Compound	System	Functional	Result
first-order saddle point along the gas-phase abstraction path from IrH(PF3)4 + NH2 to Ir(PF3)4 + NH3	doublet-state reaction	ωB97X-D3(BJ)	bond-breaking Ir···H distance 1.67 Å; Mayer bond index of the breaking Ir···H bond 0.61; r(N–H) for the bond being formed 1.71 Å; Mayer bond order (MBO) of the N–H bond being formed 0.13
gas-phase pre-insertion complex of IrH(CO)4 and SiF2 leading to Ir(SiHF2)(CO)4	in the singlet electronic state	ωB97X-D3(BJ)	Ir-H bond length (bond that breaks during the reaction) 1.62 Å; Mayer bond index of the Ir-H bond that the reaction cleaves 0.76; distance between the Ir and Si atoms that become bonded in the reaction 3.16 Å; Mayer bond index of the Ir-Si bond that the reaction creates 0.18; distance between the Si and H atoms that become bonded in the reaction 3.72 Å; Mayer bond index of the Si-H bond that the reaction creates 0.00
gas-phase pre-insertion complex of IrH(CO)4 and SiCl2 leading to Ir(SiHCl2)(CO)4	in the singlet electronic state	ωB97X-D3(BJ)	Ir-H bond length (bond that breaks during the reaction) 1.62 Å; Mayer bond index of the Ir-H bond that the reaction cleaves 0.76; distance between the Ir and Si atoms that become bonded in the reaction 2.84 Å; Mayer bond index of the Ir-Si bond that the reaction creates 0.29; distance between the Si and H atoms that become bonded in the reaction 3.21 Å; Mayer bond index of the Si-H bond that the reaction creates 0.00